| Compound | Space group | System | Method | Remark | Result |
|---|---|---|---|---|---|
| Mo (molybdenum) | #229 | suspended 0.42 nm diameter [110]-oriented nanowire, temperature 300 K, axial current flow, 4 atoms in the 1D unit cell | PBEsol on rescaled r²SCAN geometries | not checked against measurements | ballistic conductance 4.01 G₀; ballistic electrical conductance divided by cross-section area 2.25 ×10¹⁵ S/m²; conductance per unit cross section relative to bulk in the ballistic limit 1.82; ratio of electrical conductivity to that of the bulk for a common constant relaxation time 1.54 |
| TaSi2 (tantalum disilicide) | #180 | suspended 0.58 nm diameter [10-10]-oriented nanowire, 15 atoms per unit cell, composition Ta5Si10, T = 300 K, transport along the wire axis | PBEsol on rescaled r²SCAN geometries | not checked against measurements; partly reconstructed from the ideal cut | ballistic conductance 1.76 G₀; ballistic electrical conductance divided by cross-section area 0.524 ×10¹⁵ S/m²; conductance per unit cross section relative to bulk in the ballistic limit 1.46; ratio of electrical conductivity to that of the bulk for a common constant relaxation time 1.75 |
| Pd2Al3 | #164 | suspended 1.03 nm diameter [10-10]-oriented nanowire, 38 atoms per unit cell, composition Al22Pd16, T = 300 K, transport along the wire axis | PBEsol on rescaled r²SCAN geometries | not checked against measurements | ballistic conductance for a Fermi level shift of -0.2 eV 5.13 G₀; ballistic conductance for a Fermi level shift of -0.1 eV 3.12 G₀; ballistic conductance for a Fermi level shift of +0.1 eV 4.05 G₀; ballistic conductance for a Fermi level shift of +0.2 eV 4.78 G₀ |
| Ru2Si | #62 | suspended 0.61 nm diameter [100]-oriented nanowire, 12 atoms per unit cell, composition Ru8Si4, T = 300 K, transport along the wire axis | RPBE on rescaled r²SCAN geometries | not checked against measurements; functionals differ widely on its moments; very sensitive to the Fermi level | ballistic conductance 2.57 G₀; ballistic electrical conductance divided by cross-section area 0.657 ×10¹⁵ S/m²; conductance per unit cross section relative to bulk in the ballistic limit 1.31; ratio of electrical conductivity to that of the bulk for a common constant relaxation time 0.772; relative contribution of the higher-conductance spin channel to the ballistic conductance 50 % |
| Nb (niobium) | #229 | suspended 0.46 nm diameter [100]-oriented nanowire, temperature 300 K, axial current flow, 3 atoms in the 1D unit cell | PBEsol + non-self-consistent spin-orbit coupling on rescaled r²SCAN geometries | not checked against measurements; functionals differ widely on its moments | ballistic conductance for a Fermi level shift of -0.2 eV 3.95 G₀; ballistic conductance for a Fermi level shift of -0.1 eV 3.99 G₀; ballistic conductance for a Fermi level shift of +0.1 eV 2.92 G₀; ballistic conductance for a Fermi level shift of +0.2 eV 2.27 G₀ |
| Ti | P63/mmc | free-standing 1.03 nm diameter [2-1-10] nanowire, 14 atoms per repeat, 300 K, current along the wire | DFT (r2SCAN) | not checked against measurements; a lower magnetic state may have been missed; magnetic here, unlike the bulk, perhaps spuriously | ballistic conductance 8.06 G₀; ballistic electrical conductance divided by cross-section area 0.756 ×10¹⁵ S/m²; conductance per unit cross section relative to bulk in the ballistic limit 1.24; ratio of electrical conductivity to that of the bulk for a common constant relaxation time 1.12; majority-spin fraction of the ballistic conductance 56 % |
| ScAl | #221 | suspended 0.77 nm diameter [111]-oriented nanowire, 14 atoms per unit cell, composition Al7Sc7, T = 300 K, transport along the wire axis | RPBE on rescaled r²SCAN geometries | not checked against measurements; partly reconstructed from the ideal cut; very sensitive to the Fermi level | ballistic conductance 1.83 G₀; ballistic electrical conductance divided by cross-section area 0.302 ×10¹⁵ S/m²; conductance per unit cross section relative to bulk in the ballistic limit 0.790; ratio of electrical conductivity to that of the bulk for a common constant relaxation time 0.473; majority-spin fraction of the ballistic conductance 48 % |
| HfN | Fm-3m | free-standing 1.02 nm diameter [100] nanowire, 32 atoms per repeat, as Hf16N16, 300 K, current along the wire | PBEsol on rescaled r²SCAN geometries | not checked against measurements | ballistic conductance for a Fermi level shift of -0.2 eV 9.00 G₀; ballistic conductance for a Fermi level shift of -0.1 eV 9.08 G₀; ballistic conductance for a Fermi level shift of +0.1 eV 11.1 G₀; ballistic conductance for a Fermi level shift of +0.2 eV 12.2 G₀ |
| HfSi2 (hafnium disilicide) | #63 | suspended 0.41 nm diameter [001]-oriented nanowire, 3 atoms per unit cell, composition HfSi2, T = 300 K, transport along the wire axis | RPBE on rescaled r²SCAN geometries | not checked against measurements; functionals differ widely on its moments; another spin state competes | ballistic conductance for a Fermi level shift of -0.2 eV 1.95 G₀; ballistic conductance for a Fermi level shift of -0.1 eV 1.58 G₀; ballistic conductance for a Fermi level shift of +0.1 eV 2.07 G₀; ballistic conductance for a Fermi level shift of +0.2 eV 2.63 G₀ |
| AuAl2 | Fm-3m | free-standing 0.96 nm diameter [100] nanowire, 24 atoms per repeat, as Al16Au8, 300 K, current along the wire | DFT (r2SCAN) | not checked against measurements | ballistic conductance 4.43 G₀; ballistic electrical conductance divided by cross-section area 0.476 ×10¹⁵ S/m²; conductance per unit cross section relative to bulk in the ballistic limit 0.649; ratio of electrical conductivity to that of the bulk for a common constant relaxation time 0.377 |
| Ta (tantalum) | #229 | suspended 1.54 nm diameter [110]-oriented nanowire, temperature 300 K, axial current flow, 48 atoms in the 1D unit cell | DFT (r2SCAN) | not checked against measurements; magnetic here, unlike the bulk, perhaps spuriously; functionals differ widely on its moments | ballistic conductance for a Fermi level shift of -0.2 eV 9.35 G₀; ballistic conductance for a Fermi level shift of -0.1 eV 9.03 G₀; ballistic conductance for a Fermi level shift of +0.1 eV 9.45 G₀; ballistic conductance for a Fermi level shift of +0.2 eV 9.59 G₀ |
| CoAl (cobalt aluminide) | #221 | suspended 1.47 nm diameter [111]-oriented nanowire, 74 atoms per unit cell, composition Al37Co37, T = 300 K, transport along the wire axis | RPBE on rescaled PBEsol geometries | not checked against measurements; functionals differ widely on its moments; the k-mesh may miscount a channel | ballistic conductance for a Fermi level shift of -0.2 eV 10.7 G₀; ballistic conductance for a Fermi level shift of -0.1 eV 10.8 G₀; ballistic conductance for a Fermi level shift of +0.1 eV 11.3 G₀; ballistic conductance for a Fermi level shift of +0.2 eV 10.8 G₀ |
| TaN (tantalum nitride) | #225 | suspended 0.99 nm diameter [100]-oriented nanowire, 32 atoms per unit cell, composition Ta16N16, T = 300 K, transport along the wire axis | DFT (r2SCAN) | not checked against measurements; magnetic here, unlike the bulk, perhaps spuriously; functionals differ widely on its moments | ballistic conductance 8.54 G₀; ballistic electrical conductance divided by cross-section area 0.855 ×10¹⁵ S/m²; conductance per unit cross section relative to bulk in the ballistic limit 0.576; ratio of electrical conductivity to that of the bulk for a common constant relaxation time 0.337; majority-spin fraction of the ballistic conductance 48 % |
| Ru2Al3 | #139 | suspended 0.44 nm diameter [110]-oriented nanowire, 5 atoms per unit cell, composition Al3Ru2, T = 300 K, transport along the wire axis | DFT (r2SCAN) | not checked against measurements; magnetic here, unlike the bulk, perhaps spuriously; functionals differ widely on its moments; its moments gain little, and may vanish with more k-points | ballistic conductance for a Fermi level shift of -0.2 eV 0.993 G₀; ballistic conductance for a Fermi level shift of -0.1 eV 0.549 G₀; ballistic conductance for a Fermi level shift of +0.1 eV 1.49 G₀; ballistic conductance for a Fermi level shift of +0.2 eV 1.71 G₀ |
| Mo2N | I41/amd | free-standing 0.93 nm diameter [100] nanowire, 24 atoms per repeat, as Mo16N8, 300 K, current along the wire | PBEsol + non-self-consistent spin-orbit coupling on rescaled r²SCAN geometries | not checked against measurements | ballistic conductance for a Fermi level shift of -0.2 eV 6.28 G₀; ballistic conductance for a Fermi level shift of -0.1 eV 5.02 G₀; ballistic conductance for a Fermi level shift of +0.1 eV 5.86 G₀; ballistic conductance for a Fermi level shift of +0.2 eV 3.73 G₀ |
| Al3Ir | #194 | suspended 0.45 nm diameter [0001]-oriented nanowire, 8 atoms per unit cell, composition Al6Ir2, T = 300 K, transport along the wire axis | PBEsol + non-self-consistent spin-orbit coupling on rescaled r²SCAN geometries | not checked against measurements; partly reconstructed from the ideal cut; run without spin, though it may be magnetic | ballistic conductance 2.34 G₀; ballistic electrical conductance divided by cross-section area 1.15 ×10¹⁵ S/m²; conductance per unit cross section relative to bulk in the ballistic limit 3.03; ratio of electrical conductivity to that of the bulk for a common constant relaxation time 3.59 |